Computed values

Q: What does PBEsol give for anatase HfO₂ (I4₁/amd, No. 141)?
A: The E − E(Pca21) is 17.76 meV atom⁻¹.